Calculated properties

gallium on the hafnium site near the interface of a-HfO2 on a-InGa3Zn2O8, 0.8 Å deep in the a-HfO2 layer measured from interface 2, bonded to 6 O; TASK (remark: one site in one model; shallow levels aren't counted); stable charge state q at EF = EV (amorphous InGa3Zn2O8) 1 e; q at EF = E_CBM of amorphous InGa3Zn2O8 -1 e
gallium on the aluminum site near the interface of a-Al2O3 on a-InGa3Zn2O8, 5.1 Å deep in the a-Al2O3 layer measured from interface 1, bonded to 6 O; HISS (remark: one site in one model; shallow levels aren't counted); stable charge state q at EF = EV (amorphous InGa3Zn2O8) 1 e; q at EF = E_CBM of amorphous InGa3Zn2O8 0.00 e